First-principles data

When RuH2(PF3)4* dissociation to RuH(PF3)4* + H* on the (100) face of Al-terminated RuAl carrying 2.5 CH3 per nm² (surface cell area 1.61 nm²) is calculated with rev-vdW-DF2 (remark: this method missed its lab check on clean surfaces' barriers; an adsorbed state may be short-lived; only an estimate, as no saddle converged), the activation energy from the adsorbed reactant is 0.08 eV.
We ran r²SCAN+rVV10//rev-vdW-DF2 on the reaction Ru(Me-amd)2(CO)2* → Ru(Me-amd)2(CO)* + CO* on Ru(10-15) precovered with 5.9 NH per nm² (1.69 nm² cell, Me-amd: N,N'-dimethylacetamidinate) (remark: the same calculation in rev-vdW-DF2 missed its lab check on clean surfaces' barriers; the layer rearranges into a higher form than its reference, and a lower one may exist; the search may have missed a lower arrangement of the layer) and found that its activation energy from the adsorbed reactant is 0.37 eV and its ΔETS relative to the clean surface (gas-phase reference for both) is 2.66 eV.
When the reaction MoO2Br2* → MoO2Br* + Br* on Mo(110) precovered with 14.3 Al per nm² (1.12 nm² cell) is calculated with rev-vdW-DF2 (remark: this method missed its lab check on clean surfaces' barriers; an adsorbed state may be short-lived; it may split as it lands), the activation energy from the adsorbed reactant is 0.18 eV.
When the reaction NbH3Cp2* → NbH2Cp2* + H* on Si-terminated NbSi2(10-12) precovered with 4.9 I per nm² (2.05 nm² cell) is calculated with RPBE//rev-vdW-DF2 (remark: the surface itself rearranges; the reactant is unbound in this method, so this means little), the activation energy from the adsorbed reactant is 0.89 eV.
We ran optB88-vdW//rev-vdW-DF2 on the surface step Rh(chd)* → Rh(cyclo[CH2CHCHCHCHCH])* + H* on the Rh(100) surface (chd: 1,3-cyclohexadiene) (remark: the same calculation in rev-vdW-DF2 missed its lab check) and found that its activation energy from the adsorbed reactant is 0.83 eV.
When the reaction Ir(EtCp)(chd)* → Ir(chd)* + (EtCp)* on Ir(111) precovered with 3.7 NH per nm² (1.61 nm² cell, chd: 1,3-cyclohexadiene) is calculated with r²SCAN+rVV10//rev-vdW-DF2 (remark: the same calculation in rev-vdW-DF2 missed its lab check on clean surfaces' barriers; the layer has a lower arrangement that the search missed; the search may have missed a lower arrangement of the layer; DFT didn't follow the whole path; the saddle is mainly another motion than the bond's breaking), the activation energy from the adsorbed reactant is 0.90 eV.
When the reaction NiCp(NO)* → Ni(Cp)* + NO* on Si-terminated NiSi2(111) precovered with 7.8 Cl per nm² (surface cell area 1.15 nm²) is calculated with rev-vdW-DF2 (remark: this method missed its lab check on clean surfaces' barriers; an adsorbed state may be short-lived; the surface itself rearranges; the layer rearranges into a higher form than its reference, and a lower one may exist; only an estimate, as no saddle converged), the activation energy from the adsorbed reactant is 1.03 eV.
When SiHCl3* dissociation into SiCl3* and H* on the Si-terminated (112) surface of tetragonal WSi2 with 6.4 preadsorbed Br atoms per nm² (surface cell area 1.24 nm²) is calculated with optB88-vdW//rev-vdW-DF2 (remark: the same calculation in rev-vdW-DF2 missed its lab check on clean surfaces' barriers; the surface itself rearranges; the layer has a lower arrangement that the search missed; the barrier may be too high, as the path starts above the reactants' lowest state; the layer rearranges into a higher form than its reference, and a lower one may exist), the activation energy from the adsorbed reactant is 1.62 eV.